Within r2SCAN meta-GGA, osmium diffusing by the vacancy mechanism in palladium silicide in P-62m (substitutional on the Pd site, paired with V_Pd) is found to have a Q_B(Os, TS) from Bader charge analysis of -1.01 e, an Os magnetic moment at the saddle point of 0 Bohr magnetons, a saddle-point relaxation volume of -1.8 Å3, a minimum Os-Si distance at the transition state of 2.30 Å and a minimum Os-Pd distance at the transition state of 2.79 Å.
Within r2SCAN meta-GGA, osmium diffusing by the vacancy mechanism in vanadium nitride in P-6m2 (substitutional on the N site, paired with V_N) is found to have a Q_B(Os, TS) from Bader charge analysis of -0.89 e, an Os magnetic moment at the saddle point of 0.01 Bohr magnetons, a saddle-point relaxation volume of 18.3 Å3, a minimum Os-N distance at the transition state of 2.11 Å and a minimum Os-V distance at the transition state of 2.18 Å.
Within r2SCAN meta-GGA, osmium diffusing by the vacancy mechanism in iridium monosilicide in Pnma (at an Ir lattice site with a paired Ir vacancy, cell axes ordered b < a < c) is found to have a Bader charge of Os in the lowest-energy configuration of -1.16 e, an Os magnetic moment in the lowest-energy configuration of 0 Bohr magnetons, a defect-induced volume change upon relaxation, lowest-energy state of -4.3 Å3, a d_min(Os-Si) in the lowest-energy configuration of 2.41 Å and a d_min(Os-Ir) in the lowest-energy configuration of 2.95 Å.
Os_Ag at the ISF on the (111) plane in silver in Fm-3m was studied in r2SCAN meta-GGA, where its Bader charge of Os at the site nearest the fault plane equals -0.23 e, its d_NN(Os), site closest to fault plane equals 2.858 Å, its QTAIM charge of Os at a site remote from the fault equals -0.21 e, its nearest-neighbor distance of Os far from the fault equals 2.86 Å and its relaxation volume at a bulk-like site far from the fault plane equals -4.2 Å3.